Computed values

Crystal	Space group	Case	Functional	Remark	Result
Hf2InN	P6_3/mmc	-	r²SCAN	-	elastic shear modulus 97 GPa; Young's modulus E 241 GPa
potassium lutetium double phosphate	P-3	gap: HSE06, wavelength: 589, thickness: 500	an independent-particle absorption spectrum (r2SCAN, shifted to HSE06's gap)	-	calculated absorption onset offset E_onset − Eg 0.98 eV; index of refraction n for 589 nm light 1.62; birefringence value (Δn) at λ = 589 nm 0.008
orthorhombic chromium orthovanadate	Cmcm	temperature: 300	Boltzmann equation in PET-OMat, on a structure that the potential relaxed and DFT didn't	without scattering by spins	κL along b at 300 K (BTE, MLIP) 20.53 W/(m K); lattice thermal conductivity along the c axis at 300 K (BTE, MLIP) 22.71 W/(m K)
Chevrel-phase Mo3S4	-	-	r2SCAN, for the best-conducting or the mean polarisation	above a zero of ε1 at 0.59 eV that is too damped to count	lowest plasmon excitation energy (polarization-averaged or polarized along the best-conducting direction) 22.35 eV